Simulation summary

TaC (#194) | the RPA on two polymorphs (on r2SCAN's orbitals) | energy above the other polymorph in the random phase approximation: 3 meV per atom
rocksalt ZrS | the RPA on two polymorphs (on r2SCAN's orbitals) | energy above the other polymorph in the random phase approximation: 283 meV per atom